Task: estimate the GGA-PBEsol result for a selenium atom occupying an iodine lattice site in Sr4AuN2I (R-3m) (substitution level 1/4).
Answer: substitution energy E_sub 1.23 eV

Q: What does HSE give for a (101)-oriented surface of YGeS (P4/nmm) (10.3-Å-thick slab)?
A: The calculated E_gap is 0.00 eV.

Task: estimate the HISS result for neutral gallium on the silver site in AgInGa2 (P4/mmm) (32-atom host supercell).
Answer: electronic DOS in a window of about ±0.4 eV centered on the Fermi energy 0.307 states/eV per atom

Task: estimate the r²SCAN result for the (100) surface of Hf2Ni2Zn3 (C2/m) (12.3 Å film).
Answer: work function Φ 3.85 eV

Task: estimate the WC result for a neutral vacancy on the silicon sublattice (site 3 of 5) in SnSi5 (Cmc2_1) (36-atom host supercell) (remark: doubtful: a label or description may not fit the structure that was computed).
Answer: electronic DOS in a window of about ±0.4 eV centered on the Fermi energy 0.201 states/eV per atom

Q: What does rMS-RPBEl give for Ca3Ga4Si2 (C2/m) (remark: doubtful: it includes the strain energy of another functional's geometry)?
A: The ΔE_f is -0.44 eV atom⁻¹.

Task: estimate the GGA-PBEsol result for a neutral vacancy on the zinc sublattice in B2 TiZn (Pm-3m) (32-atom supercell, Zn-rich conditions).
Answer: energy of formation 1.93 eV

Q: What does PBEsol+SOC give for PuIn (P4/mmm)?
A: The total magnetic moment per atom is 2.60 μB/atom.